Calculated properties

orthorhombic Ta$_3$NbRu$_6$ [#38]; MACE-MPA-0 (machine-learned potential); transverse speed of sound in a polycrystal 2.053 km/s; elastic Debye temperature 274.5 K
orthorhombic Rb$_2$PdBrCl$_2$I [#38]; PET-MAD-S 1.6+D3(BJ) (machine-learned potential); transverse speed of sound in a polycrystal 1.506 km/s; elastic Debye temperature 153.1 K
monoclinic MgPb$_7$Se$_7$S [#8]; PET-OMAD-S (machine-learned potential); transverse speed of sound in a polycrystal 1.715 km/s; elastic Debye temperature 189.8 K
Rb8SiGeO8 [P1]; MACE-MPA-0 (machine-learned potential); transverse speed of sound in a polycrystal 1.332 km/s; elastic Debye temperature 161.3 K
Cd2Hg2Zn4Se7S [Pm]; Stillinger-Weber (force field); transverse speed of sound in a polycrystal 2.122 km/s; elastic Debye temperature 241.9 K
monoclinic Ba$_2$SrZn$_3$O$_6$ [#5]; MACE-MPA-0 (machine-learned potential); transverse speed of sound in a polycrystal 2.438 km/s; elastic Debye temperature 316.4 K
orthorhombic Sc$_8$SnGe$_3$N$_2$ [#38]; PET-MAD-S 1.6 (machine-learned potential); transverse speed of sound in a polycrystal 3.649 km/s; elastic Debye temperature 453.6 K
monoclinic Sr$_2$CuAgZn [#8]; GGA-PBEsol; transverse speed of sound in a polycrystal 1.683 km/s; elastic Debye temperature 193.0 K
triclinic Zn$_3$Hg$_5$Se$_4$Te$_4$ [#1]; PET-OMAD-S (machine-learned potential); transverse speed of sound in a polycrystal 1.497 km/s; elastic Debye temperature 163.0 K
monoclinic LaYO$_4$ [#8]; GGA-PBEsol; transverse speed of sound in a polycrystal 3.135 km/s; elastic Debye temperature 435.8 K
tetragonal Rb$_4$Mg$_4$BiAs$_3$ [#107]; PET-OMat-S (machine-learned potential); transverse speed of sound in a polycrystal 1.872 km/s; elastic Debye temperature 194.9 K
tetragonal Rh$_2$Co$_{12}$NiPt [#139]; PET-OMat-S (machine-learned potential); transverse speed of sound in a polycrystal 2.919 km/s; elastic Debye temperature 425.1 K
tetragonal Y$_2$VAsO$_8$ [#119]; PET-OMAD-S (machine-learned potential); transverse speed of sound in a polycrystal 3.431 km/s; elastic Debye temperature 484.6 K
hexagonal TaVSi [#189]; r²SCAN; transverse speed of sound in a polycrystal 3.587 km/s; elastic Debye temperature 484.2 K
GaAl3P2Sb2 [Cm]; GGA-PBEsol; transverse speed of sound in a polycrystal 3.069 km/s; elastic Debye temperature 350.9 K
monoclinic Li$_6$LaCeBi$_4$ [#12]; MACE-MPA-0 (machine-learned potential); transverse speed of sound in a polycrystal 2.037 km/s; elastic Debye temperature 231.9 K
tetragonal Pt$_3$CuNiAl$_3$ [#107]; EAM (force field) (remark: doubtful: it relaxed to a cell whose proportions differ from the given one's by over 8%); transverse speed of sound in a polycrystal 2.157 km/s; elastic Debye temperature 297.6 K
monoclinic Ca$_2$Al$_2$SiGeO$_8$F$_2$ [#5]; PBE0; transverse speed of sound in a polycrystal 4.479 km/s; elastic Debye temperature 663.5 K
monoclinic Li$_2$Hf$_3$ZrN$_6$ [#8]; PET-OMat-S (machine-learned potential); transverse speed of sound in a polycrystal 2.912 km/s; elastic Debye temperature 424.6 K
tetragonal CoNi$_3$Pt$_4$ [#139]; EAM (force field); transverse speed of sound in a polycrystal 1.882 km/s; elastic Debye temperature 271.1 K
HfZr5In8 [Cmmm]; PET-MAD-S 1.6 (machine-learned potential); transverse speed of sound in a polycrystal 2.431 km/s; elastic Debye temperature 280.7 K
tetragonal Mn$_5$Si [#123]; GGA-PBEsol; transverse speed of sound in a polycrystal 4.018 km/s; elastic Debye temperature 609.3 K
rhombohedral Sc$_3$MnNi$_6$Cu$_6$ [#146]; PET-OMat-S (machine-learned potential); transverse speed of sound in a polycrystal 1.894 km/s; elastic Debye temperature 269.3 K
tetragonal Fe$_2$Co$_5$RuGa$_8$ [#139]; MACE-MPA-0 (machine-learned potential); transverse speed of sound in a polycrystal 2.807 km/s; elastic Debye temperature 404.2 K